## Sr2LaSi [#15]
r2SCAN results
crystallographic density Dx: 3.56 g/cm3
energy relative to the most stable decomposition products: 39 meV/atom
energy of cohesion: 3.43 eV atom⁻¹
DOS(EF): 0.54 per eV per atom

## Ta2NO7 [#2]
r2SCAN+rVV10 results
crystallographic density Dx: 6.60 g/cm3
energy relative to the most stable decomposition products: 42 meV/atom
energy of cohesion: 6.36 eV atom⁻¹

## Mg2NF [#166]
r2SCAN results
crystallographic density Dx: 3.08 g/cm3
energy relative to the most stable decomposition products: 104 meV/atom
energy of cohesion: 4.19 eV atom⁻¹
measured: Mg2NF (tetragonal, I41/amd): density 3.07 g/cm³ (X-ray density, powder X-ray diffraction)

## Ca5Bi3 [#193]
r2SCAN+rVV10 results
crystallographic density Dx: 5.37 g/cm3
energy relative to the most stable decomposition products: 12 meV/atom
energy of cohesion: 3.38 eV atom⁻¹
DOS(EF): 0.10 per eV per atom

## Y4B3 [#63]
r2SCAN results
crystallographic density Dx: 4.66 g/cm3
energy relative to the most stable decomposition products: 46 meV/atom
energy of cohesion: 5.37 eV atom⁻¹
DOS(EF): 0.59 per eV per atom

## MnFeF6 [#15]
r2SCAN+U results
crystallographic density Dx: 3.70 g/cm3

## NaMg6NiO8 [#139]
r2SCAN+U results
crystallographic density Dx: 3.93 g/cm3
energy relative to the most stable decomposition products: 18 meV/atom

## tantalum dinitride [#12]
r2SCAN results
crystallographic density Dx: 8.45 g/cm3
energy relative to the most stable decomposition products: 86 meV/atom
energy of cohesion: 6.89 eV atom⁻¹
DOS(EF): 0.14 per eV per atom

## VRuAs [#189]
PBEsol results
crystallographic density Dx: 8.88 g/cm3
energy relative to the most stable decomposition products: 101 meV/atom
DOS(EF): 1.00 per eV per atom

## Ta2Ru3 [#62]
r2SCAN results
crystallographic density Dx: 14.35 g/cm3
energy relative to the most stable decomposition products: -19 meV/atom
energy of cohesion: 7.39 eV atom⁻¹
DOS(EF): 0.34 per eV per atom

## caesium platinide [#194], non-spin-polarized
r2SCAN results
crystallographic density Dx: 6.71 g/cm3
energy of cohesion: 2.43 eV atom⁻¹

## Zn3TeSe2O4 [#1]
r2SCAN+rVV10 results
crystallographic density Dx: 5.16 g/cm3
energy relative to the most stable decomposition products: 84 meV/atom
energy of cohesion: 3.54 eV atom⁻¹

## FeCoPd3Ge3 [P-31m]
r2SCAN results
crystallographic density Dx: 9.60 g/cm3
energy relative to the most stable decomposition products: 105 meV/atom
energy of cohesion: 4.43 eV atom⁻¹
DOS(EF): 0.20 per eV per atom

## LaTiAg6 [#160]
r2SCAN results
crystallographic density Dx: 8.58 g/cm3
energy relative to the most stable decomposition products: 138 meV/atom
energy of cohesion: 3.25 eV atom⁻¹
DOS(EF): 0.47 per eV per atom

## Nb7B2 [#26]
r2SCAN results
crystallographic density Dx: 8.23 g/cm3
energy relative to the most stable decomposition products: 25 meV/atom
energy of cohesion: 6.75 eV atom⁻¹
DOS(EF): 0.77 per eV per atom

## ZnRuF7 [#15]
r2SCAN+rVV10 results
crystallographic density Dx: 4.15 g/cm3
energy relative to the most stable decomposition products: 23 meV/atom
energy of cohesion: 3.76 eV atom⁻¹

## Fe2Pd3Zn [#65]
r2SCAN results
crystallographic density Dx: 9.86 g/cm3
energy relative to the most stable decomposition products: 55 meV/atom
energy of cohesion: 4.08 eV atom⁻¹
DOS(EF): 0.50 per eV per atom

## Li2HgO2 [#166]
r2SCAN results
crystallographic density Dx: 6.61 g/cm3
energy relative to the most stable decomposition products: 48 meV/atom
energy of cohesion: 3.29 eV atom⁻¹

## dimolybdenum trioxide [#60]
r2SCAN results
crystallographic density Dx: 7.69 g/cm3
energy relative to the most stable decomposition products: 115 meV/atom
energy of cohesion: 5.74 eV atom⁻¹

## Zr3Cu5 [#139]
r2SCAN results
crystallographic density Dx: 7.77 g/cm3
energy relative to the most stable decomposition products: 103 meV/atom
energy of cohesion: 4.65 eV atom⁻¹
DOS(EF): 0.89 per eV per atom

## Mg4InPSe4 [Pmn21]
r2SCAN+rVV10 results
crystallographic density Dx: 4.34 g/cm3
energy relative to the most stable decomposition products: 34 meV/atom
energy of cohesion: 3.64 eV atom⁻¹

## Rb3Li4TlCo6W4O22 [P1]
r2SCAN+U results
crystallographic density Dx: 4.93 g/cm3
energy relative to the most stable decomposition products: 57 meV/atom

## molybdenum dinitride [#194]
r2SCAN+rVV10 results
crystallographic density Dx: 7.31 g/cm3
energy of cohesion: 5.69 eV atom⁻¹

## CoInTeO5 [#14]
r2SCAN+U+rVV10 results
crystallographic density Dx: 6.72 g/cm3
energy relative to the most stable decomposition products: 73 meV/atom

## Mg3Sb4S9 [#12]
r2SCAN+rVV10 results
crystallographic density Dx: 4.02 g/cm3
energy relative to the most stable decomposition products: 39 meV/atom
energy of cohesion: 3.57 eV atom⁻¹

## Co2ZrSe3 [#11]
r2SCAN+rVV10 results
crystallographic density Dx: 5.84 g/cm3
energy relative to the most stable decomposition products: 61 meV/atom
energy of cohesion: 4.84 eV atom⁻¹
DOS(EF): 0.34 per eV per atom

## VMo4N6 [#182]
r2SCAN results
crystallographic density Dx: 7.55 g/cm3
energy relative to the most stable decomposition products: 69 meV/atom
energy of cohesion: 5.74 eV atom⁻¹

## GaGeBi2 [P63/mmc]
r2SCAN+rVV10 results
crystallographic density Dx: 8.47 g/cm3
energy relative to the most stable decomposition products: 198 meV/atom
energy of cohesion: 2.85 eV atom⁻¹
DOS(EF): 0.29 per eV per atom

## Cd3TeO5 [#152]
r2SCAN+rVV10 results
crystallographic density Dx: 7.10 g/cm3
energy relative to the most stable decomposition products: 58 meV/atom
energy of cohesion: 3.56 eV atom⁻¹

## Sc(AsF6)F2 [#166]
r2SCAN+rVV10 results
crystallographic density Dx: 3.82 g/cm3
energy relative to the most stable decomposition products: 171 meV/atom
energy of cohesion: 4.33 eV atom⁻¹

## TaFe2C [#139]
r2SCAN results
crystallographic density Dx: 10.64 g/cm3
energy relative to the most stable decomposition products: 119 meV/atom
energy of cohesion: 6.45 eV atom⁻¹
DOS(EF): 0.46 per eV per atom

## Co2MnSiO6 [#146]
r2SCAN+U results
crystallographic density Dx: 5.28 g/cm3
energy relative to the most stable decomposition products: 50 meV/atom